DFT results

Ag5Cd3MnAlGe2Te6Se6 in P1; r2SCAN+rVV10; density 5.69 g cm⁻³; signed distance to the hull of all other phases (positive above) 60 meV per atom; energy of cohesion 3.11 eV/atom